Within PBEsol, Ru3AlCo3 (space group R3m) (uniaxially strained by -2.4% along [0001]) (remark: not the ground state) is found to have a mean transverse strain of 0.605 %.
Within r2SCAN+D3(BJ), NbMo2Se4Te2 (space group P-6m2) (uniaxially strained by +0.8% along [11-20]) is found to have a mean transverse strain of -0.241 %.
Within PBEsol, CrPt (space group P4/mmm) (uniaxially strained by -1% along [001]) is found to have a mean transverse strain of 0.279 %.